{"formula": "ordered Hf0.5Zr0.5Nb2", "sg": "P-3m1, no. 164", "xc": "a learned potential, on a structure that the potential relaxed and DFT didn't", "equilibrium volume V_0 from ML force field relaxation only (no DFT relaxation) [Å3/atom]": 19.25, "ΔE_f with both energy and relaxation from an ML potential instead of DFT [eV per atom]": 0.067, "energy relative to competing phases from a machine-learning potential, on a geometry optimized with the potential but not with DFT [meV atom⁻¹]": 74}
{"formula": "Al3BeSc3Ge2", "sg": "P-62m, no. 189", "xc": "a learned potential, on a structure that the potential relaxed and DFT didn't", "equilibrium volume V_0 from ML force field relaxation only (no DFT relaxation) [Å3/atom]": 16.71, "ΔE_f with both energy and relaxation from an ML potential instead of DFT [eV per atom]": -0.586, "energy relative to competing phases from a machine-learning potential, on a geometry optimized with the potential but not with DFT [meV atom⁻¹]": 17}
{"formula": "NaSb7Te2", "sg": "R-3m, no. 166", "xc": "a learned potential, on a structure that the potential relaxed and DFT didn't", "equilibrium volume V_0 from ML force field relaxation only (no DFT relaxation) [Å3/atom]": 29.42, "ΔE_f with both energy and relaxation from an ML potential instead of DFT [eV per atom]": -0.110, "energy relative to competing phases from a machine-learning potential, on a geometry optimized with the potential but not with DFT [meV atom⁻¹]": 93}
{"formula": "InSr2", "sg": "I4/mmm, no. 139", "xc": "a learned potential, on a structure that the potential relaxed and DFT didn't", "equilibrium volume V_0 from ML force field relaxation only (no DFT relaxation) [Å3/atom]": 39.30, "ΔE_f with both energy and relaxation from an ML potential instead of DFT [eV per atom]": -0.324, "energy relative to competing phases from a machine-learning potential, on a geometry optimized with the potential but not with DFT [meV atom⁻¹]": 35}
{"formula": "InTlPd4Na2", "sg": "P4/mmm, no. 123", "xc": "a learned potential, on a structure that the potential relaxed and DFT didn't", "equilibrium volume V_0 from ML force field relaxation only (no DFT relaxation) [Å3/atom]": 16.93, "ΔE_f with both energy and relaxation from an ML potential instead of DFT [eV per atom]": -0.324, "energy relative to competing phases from a machine-learning potential, on a geometry optimized with the potential but not with DFT [meV atom⁻¹]": 51}
{"formula": "MoMgSr2N4", "sg": "I-4, no. 82", "xc": "a learned potential, on a structure that the potential relaxed and DFT didn't", "equilibrium volume V_0 from ML force field relaxation only (no DFT relaxation) [Å3/atom]": 15.69, "ΔE_f with both energy and relaxation from an ML potential instead of DFT [eV per atom]": -0.847, "energy relative to competing phases from a machine-learning potential, on a geometry optimized with the potential but not with DFT [meV atom⁻¹]": 88}
{"formula": "Ti2Be2Ga", "sg": "Fdd2", "xc": "a learned potential, on a structure that the potential relaxed and DFT didn't", "equilibrium volume V_0 from ML force field relaxation only (no DFT relaxation) [Å3/atom]": 13.06, "ΔE_f with both energy and relaxation from an ML potential instead of DFT [eV per atom]": -0.236, "energy relative to competing phases from a machine-learning potential, on a geometry optimized with the potential but not with DFT [meV atom⁻¹]": 82}
{"formula": "CuCaCl", "sg": "P-3m1, no. 164", "xc": "a learned potential, on a structure that the potential relaxed and DFT didn't", "equilibrium volume V_0 from ML force field relaxation only (no DFT relaxation) [Å3/atom]": 23.95, "ΔE_f with both energy and relaxation from an ML potential instead of DFT [eV per atom]": -1.282, "energy relative to competing phases from a machine-learning potential, on a geometry optimized with the potential but not with DFT [meV atom⁻¹]": 150}